Calculated properties

According to PET-OMat-S (machine-learned potential), Ge4NiPt3Zr4 (space group R3m) has a wavenumber of the lowest-lying optical phonon at the Brillouin zone centre (negative if imaginary) of 52.43 1/cm, a direction-averaged lattice contribution to the thermal conductivity at room temperature of 7.386 W/(m K), a lattice contribution to the thermal conductivity normal to the c axis at room temperature of 8.192 W/(m K), a lattice thermal conductivity parallel to c (300 K) of 5.773 W/(m K) and an average lattice thermal conductivity of the isotopically pure crystal at room temperature of 7.549 W/(m K).
At the optPBE-vdW level, InSn (space group P4/mmm) (+1% axial strain in the [100] direction) (remark: doubtful: the k-mesh, or the interpolation on it, may be too coarse) shows a wavenumber of the lowest-lying optical phonon at the Brillouin zone centre (negative if imaginary) of 22.94 1/cm.
At the PBEsol level, C3Ti4V2 (space group P31m) shows a wavenumber of the lowest-lying optical phonon at the Brillouin zone centre (negative if imaginary) of 204.4 1/cm.
According to r2SCAN, AlNi2 (space group Cmc21) has a wavenumber of the lowest-lying optical phonon at the Brillouin zone centre (negative if imaginary) of 80.04 1/cm.
According to r2SCAN, Al4Ni3Pt (space group Pmmm) has a wavenumber of the lowest-lying optical phonon at the Brillouin zone centre (negative if imaginary) of 56.00 1/cm.
At the PBEsol level, BaS3 (space group Aea2) shows a wavenumber of the lowest-lying optical phonon at the Brillouin zone centre (negative if imaginary) of 46.62 1/cm.
According to PBEsol, BiBrCa2 (space group R-3m) has a wavenumber of the lowest-lying optical phonon at the Brillouin zone centre (negative if imaginary) of 45.24 1/cm.
According to PBEsol, CoMnP2Sr (space group I-4m2) (constrained to the SrMnIrP2 lattice) has a wavenumber of the lowest-lying optical phonon at the Brillouin zone centre (negative if imaginary) of 103.7 1/cm.
According to PET-OMat-S (machine-learned potential), Ba4Ge2S7Se (space group P1) has a wavenumber of the lowest-lying optical phonon at the Brillouin zone centre (negative if imaginary) of 19.24 1/cm.
According to PBEsol, Sn4Te5Zn (space group I4) has a wavenumber of the lowest-lying optical phonon at the Brillouin zone centre (negative if imaginary) of 41.83 1/cm.
According to r2SCAN, LiSi2P3 (space group Imm2) (+0.75% shear strain between [001] and [100]) has a wavenumber of the lowest-lying optical phonon at the Brillouin zone centre (negative if imaginary) of 99.77 1/cm.
At the PBEsol level, Au3Ti2 (space group C2/m) shows a wavenumber of the lowest-lying optical phonon at the Brillouin zone centre (negative if imaginary) of 89.74 1/cm.
At the r2SCAN level, AuRu2Y3 (space group P4/mmm) (-1.5% axial strain in the [100] direction) shows a wavenumber of the lowest-lying optical phonon at the Brillouin zone centre (negative if imaginary) of 58.29 1/cm.
According to r2SCAN, B2PAs (space group P-4m2) (-0.75% biaxial strain in the (100) plane) has a wavenumber of the lowest-lying optical phonon at the Brillouin zone centre (negative if imaginary) of 260.4 1/cm.
According to r2SCAN, LaLuO6Y2 (space group Pm) (+0.5% axial strain in the [100] direction) has a wavenumber of the lowest-lying optical phonon at the Brillouin zone centre (negative if imaginary) of 81.39 1/cm, a one-third of the trace of the high-frequency dielectric tensor of 4.237 and a static refractive index n(0) averaged over directions of 2.058.
At the rVV10 level, Hf2NbSe2Te4 (space group P3m1) (+1.5% axial strain in the [11-20] direction) shows a wavenumber of the lowest-lying optical phonon at the Brillouin zone centre (negative if imaginary) of 18.37 1/cm.